crystal, symmetry, system, functional, CBM depth below vacuum [eV]
Hf4 S12 Sn1 Ti1, #2, "2D form, 1 ML", rev-vdW-DF2, 6.05